First-principles data

| Compound | Space group | System | Method | V/N [Å3/atom] |
|---|---|---|---|---|
| MnTeS2 | R-3m | -2% biaxial strain in the (0001) plane | CHGNet 0.3.0 (machine-learned potential) | 19.0 |